Computed values

r2SCAN predicts that ZrPa$_{5}$ (C2/m) has a hyperbolic bandwidth of 0.00 eV and an interband ε$_{2}$ averaged over 800–2500 nm of 99.

r2SCAN predicts that AlPdY (Pbcm) has a hyperbolic bandwidth of 0.00 eV and an interband ε$_{2}$ averaged over 800–2500 nm of 43.

r²SCAN+rVV10 predicts that IrPd$_{2}$Te$_{6}$ (P$\bar{3}$1m) has a hyperbolic bandwidth of 0.00 eV and an interband ε$_{2}$ averaged over 800–2500 nm of 41.

r2SCAN predicts that Ga$_{3}$Rh$_{4}$Y$_{2}$ (Cmce) has a hyperbolic bandwidth of 0.00 eV and an interband ε$_{2}$ averaged over 800–2500 nm of 43.